* In (space group I4/mmm), +3% uniaxial strain along [100], other dimensions held: r2SCAN density of states within about 0.2 eV of the Fermi level 0.434 states/eV per atom, mean Fermi velocity 15.32 10⁵ m/s, uniaxial stress, positive in tension 1.239 GPa
* body-centered cubic rubidium: PBEsol density of states within about 0.2 eV of the Fermi level 0.887 states/eV per atom, mean Fermi velocity 7.350 10⁵ m/s, Drude plasma energy (mean over directions) 3.814 eV, resistivity times mean free path, ρλ (mean over directions) 24.71 10⁻¹⁶ Ω m² [experimental value: plasma energy = 3.65 eV (from optical plasma edge, core polarisation neglected)]
* rock-salt niobium(IV) carbide, (001) biaxial strain, ε = +1%: r2SCAN density of states within about 0.2 eV of the Fermi level 0.360 states/eV per atom, mean Fermi velocity 8.347 10⁵ m/s, Drude plasma energy (mean over directions) 7.562 eV, Drude plasma energy (in the basal plane) 7.558 eV, Drude plasma energy (along c) 7.572 eV, resistivity times mean free path, ρλ (mean over directions) 7.231 10⁻¹⁶ Ω m²
* α-Sn (space group Fd-3m), -0.8% uniaxial strain along [110]: AM05 density of states within about 0.2 eV of the Fermi level 0.065 states/eV per atom, energy relative to the unstrained cell 0.375 meV/atom, uniaxial stress, positive in tension -0.420 GPa
* Hf$_2$TiN$_3$ (space group P-3m1, no. 164), lattice fixed to that of Hf$_2$TiC$_3$: LDA density of states within about 0.2 eV of the Fermi level 0.367 states/eV per atom
* VH$_2$ (vanadium dihydride) (space group Fm-3m, no. 225), lattice fixed to that of NbH$_2$: r2SCAN density of states within about 0.2 eV of the Fermi level 0.392 states/eV per atom, mean Fermi velocity 3.697 10⁵ m/s, spin polarisation near the Fermi level 28.44 %, largest spin moment on one atom 1.713 μB
* D022 vanadium trialuminide, +4.5% uniaxial deformation along [110]: r2SCAN+D3(BJ)-ATM (remark: doubtful) density of states within about 0.2 eV of the Fermi level 0.167 states/eV per atom
* hexagonal niobium diboride, (11-20) biaxial strain, ε = +2%: PBE+SOC density of states within about 0.2 eV of the Fermi level 0.361 states/eV per atom, mean Fermi velocity 7.887 10⁵ m/s
* B2 LiMg (space group Pm-3m): PBE density of states within about 0.2 eV of the Fermi level 0.413 states/eV per atom, Drude plasma energy (mean over directions) 7.031 eV, resistivity times mean free path, ρλ (mean over directions) 9.832 10⁻¹⁶ Ω m²
* NiAs-type CuSn (space group P6$_3$/mmc, no. 194): revPBE density of states within about 0.2 eV of the Fermi level 0.311 states/eV per atom, mean Fermi velocity 11.85 10⁵ m/s
* TaN (space group P-62m), at 9 GPa: PBE density of states within about 0.2 eV of the Fermi level 0.088 states/eV per atom
* MgCNi$_3$ (space group Pm-3m, no. 221), (001) biaxial strain, ε = -3.6%: revPBE density of states within about 0.2 eV of the Fermi level 0.856 states/eV per atom, energy relative to the unstrained cell 32.66 meV/atom, mean in-plane stress, positive in tension -14.35 GPa
* TiNb$_3$ (space group P4/mmm, no. 123): r2SCAN density of states within about 0.2 eV of the Fermi level 1.592 states/eV per atom, mean Fermi velocity 4.005 10⁵ m/s, elastic constant C11 214.9 GPa, elastic constant C12 129.6 GPa, elastic constant C13 125.3 GPa, elastic constant C33 196.9 GPa
* ThCr2Si2-type BaPd$_2$As$_2$ (space group I4/mmm, no. 139): r2SCAN density of states within about 0.2 eV of the Fermi level 0.436 states/eV per atom
* VZr$_2$N$_3$ (space group P-3m1, no. 164): WC (remark: doubtful) density of states within about 0.2 eV of the Fermi level 0.493 states/eV per atom
* PtRuAgAl (space group I-4m2, no. 119), lattice fixed to that of TiRuAgAl: LDA density of states within about 0.2 eV of the Fermi level 1.052 states/eV per atom, mean Fermi velocity 3.202 10⁵ m/s